* zincblende SiGe, B at the Si position (B_Si), an ordered alloy, in its lowest form at each charge: DD-r2SCAN (remark: the same atoms are lower as another defect; not checked against measurements) one third of the trace of the isotropic elastic dipole tensor, Tr(P)/3, in the -1 charge state with the Fermi energy at the valence-band edge (positive if the defect expands the lattice) -9.2 eV
* c-Si, interstitial Mo atom (Moᵢ), in the lowest form on its migration path: r²SCAN (remark: this method missed its lab check) principal value of the isotropic elastic dipole tensor, P, for q = 0 (positive = expansive) 1.7 eV
* periclase (MgO), Sn at the Mg position (Sn_Mg), in its lowest form at each charge: r²SCAN (remark: not checked against measurements) one third of the trace of the isotropic elastic dipole tensor, Tr(P)/3, in the +2 charge state with the Fermi energy at the valence-band edge (positive if the defect expands the lattice) 9.2 eV
* 3C-SiC (F-43m), interstitial Al, in the lowest form on its migration path: GGA-PBEsol (remark: not checked against measurements) one third of the trace of the isotropic elastic dipole tensor, Tr(P)/3, in the +3 charge state with the Fermi energy at the valence-band edge (positive if the defect expands the lattice) 16.2 eV
* diamond (C), substitutional Sc (Sc_C), in its lowest form at each charge: HSE one third of the trace of the isotropic elastic dipole tensor, Tr(P)/3, in the -1 charge state with the Fermi energy at the valence-band edge (positive if the defect expands the lattice) 40.0 eV
* fcc Al, lattice vacancy (V_Al): GGA-PBEsol (remark: this method missed its lab check) isotropic elastic dipole (positive for lattice expansion) -2.7 eV
* CsCl-type RuAl, Ir at the Al position (Ir_Al): GGA-PBEsol (remark: not checked against measurements) isotropic elastic dipole (positive for lattice expansion) 3.3 eV
* W (Im-3m), Ta on W's site: GGA-PBEsol (remark: this method missed its lab check) isotropic elastic dipole (positive for lattice expansion) 3.1 eV
* Ni (Fm-3m), Ir on Ni's site: RPBE (remark: this method missed its lab check) isotropic elastic dipole (positive for lattice expansion) 5.0 eV
* face-centered cubic Rh, substitutional Pd (Pd_Rh): RPBE (remark: the same calculation in PBEsol missed its lab check) isotropic elastic dipole (positive for lattice expansion) 2.0 eV
* B2 NiAl, Mg at the Al position (Mg_Al): r²SCAN (remark: not checked against measurements) isotropic elastic dipole (positive for lattice expansion) 3.5 eV
* ZB GaAs, N at the As position (N_As), in its lowest form at each charge: r²SCAN principal value of the isotropic elastic dipole tensor, P, for q = 0 (positive = expansive) -13.2 eV
* CaF2-type NiSi₂, Sn at the Ni position (Sn_Ni): GGA-PBEsol (remark: not checked against measurements) isotropic elastic dipole (positive for lattice expansion) 26.2 eV
* zinc-blende GaP (F-43m), interstitial Al, in the lowest form on its migration path: r²SCAN (remark: not checked against measurements) one third of the trace of the isotropic elastic dipole tensor, Tr(P)/3, in the +3 charge state with the Fermi energy at the valence-band edge (positive if the defect expands the lattice) 12.5 eV
* rock-salt ZrN (Fm-3m), Ga on Zr's site: RPBE (remark: not checked against measurements) isotropic elastic dipole (positive for lattice expansion) -3.1 eV
* fcc Cu, lattice vacancy (V_Cu): RPBE (remark: the same calculation in PBEsol missed its lab check) isotropic elastic dipole (positive for lattice expansion) -3.0 eV